According to r²SCAN, an O atom (bonded to 4 In; 3.14 Å from the defect) at interstitial H (charge +1; as a hydroxyl; nearest metals In at 2.5 Å, In at 2.5 Å, In at 2.6 Å, In at 2.7 Å and In at 2.8 Å) in amorphous-phase In2O3 (remark: not checked against measurements; a learned potential made the glass; without the cell's charged background, about 0.2 eV higher per unit of positive charge; with the core hole its sign may differ) has an initial-state chemical shift of the O 1s binding energy from its mean in the defect-free film of 0.01 eV and an initial-state contribution to the O 1s binding energy shift, referenced to the same atom with no defect present of 0.10 eV.
At the r²SCAN level, an O atom (bonded to 1 Ga and 2 Zn; 3.16 Å from the defect) at interstitial H (charge +1; as a hydroxyl; nearest metals Zn at 2.4 Å, Zn at 2.4 Å, In at 2.6 Å, Zn at 2.7 Å and In at 2.9 Å) in amorphous InGaZnO4 (cooled at 3 K/ps) (remark: not checked against measurements; a learned potential made the glass; without the cell's charged background, about 0.2 eV higher per unit of positive charge; with the core hole its sign may differ) shows an initial-state chemical shift of the O 1s binding energy from its mean in the defect-free film of -0.69 eV and an initial-state contribution to the O 1s binding energy shift, referenced to the same atom with no defect present of 0.04 eV.